DFT results

* Ag2HgGeSe3S [Cm], (11-1) surface: r2SCAN+rVV10 (remark: perhaps lowered by a distortion) surface energy per unit area 0.41 J/m²
* FeSiB [C2/m]: r²SCAN bulk elastic modulus 213 GPa
* Sc$_2$Ge$_2$O$_7$ [Fd$\bar{3}$m], fluorine interstitial: the study of a defect (r2SCAN, against HSE06's band edges) defect formation energy E$_f$ (E$_F$ at midgap, most favorable chemical potentials) 2.49 eV, formation energy of the interstitial with the Fermi level at midgap, referenced to the pure element -0.50 eV
* Y$_3$Rh$_2$In$_3$ [P$\bar{6}$2m]: r²SCAN bulk elastic modulus 85 GPa
* BiTiNbO6 [Pna21]: r²SCAN energy gain on self-trapping of an excess electron 0.26 eV, electron polaron level below the CBM 1.03 eV, Nb-centered electron polaron level depth 0.00 eV
* Ba15MnO4F24 [Cm]: PBE0 formation energy -3.71 eV per atom
* Cs$_6$Ge$_2$O$_7$ [P2$_1$/c]: HSE computed minimum vertical gap between the valence and conduction bands 4.65 eV
* C6ON4 [P21/c], (11-2) surface: r2SCAN+rVV10 surface energy per unit area 0.17 J/m²
* NaSH [P21/m]: r2SCAN+rVV10 atomic volume 16.6 Å³/atom
* DyPdCu$_4$(100) surface [F$\bar{4}$3m]: r²SCAN surface energy per unit area 1.64 J/m²
* La3Rh7As4 [C2/m], (112) surface: RPBE H adsorption energy (RPBE) -0.67 eV, CH$_3$ adsorption energy (RPBE) 0.55 eV, RPBE-calculated ΔE$_{ads}$(H) − ΔE$_{ads}$(CH$_3$) -1.22 eV
* Ba$_2$ZnSi$_2$O$_7$(110) surface [C2/c]: r²SCAN surface energy per unit area 0.76 J/m²
* MgNiSiO4 [Pnma]: r2SCAN+U largest atom-resolved magnetic moment 1.72 μ_B, magnetic polarization J 0.00 T, energy of the lowest non-ferromagnetic order relative to the ferromagnetic state -10 meV per magnetic atom
* Ir4Si5 [P-4c2]: r2SCAN+rVV10 atomic volume 14.8 Å³/atom
* AgMg$_2$InS$_4$ [Pmn2$_1$]: r²SCAN electronic dielectric permittivity ε$_{el}$ (r2SCAN meta-GGA) 4.77
* wurtzite InSb: HSE computed minimum vertical gap between the valence and conduction bands 0.36 eV [measured: InSb (zincblende, F-43m): band gap 0.17 eV (300 K)]